First-principles data

Formula; Case; Method; Remark; Reverse E_a relative to isolated adsorbed products [eV]
surface reaction MoF5_ads → MoF4_ads + F_ads on Mo(110) with 23.2 × 10¹⁴ cm⁻² of preadsorbed B; A = 1.12 nm²; r²SCAN+rVV10//rev-vdW-DF2; "the same calculation in rev-vdW-DF2 missed its lab check on clean surfaces' barriers; an adsorbed state may be short-lived; a ligand has nearly left the adsorbed molecule; the saddle has no imaginary mode on a rigid slab"; 1.48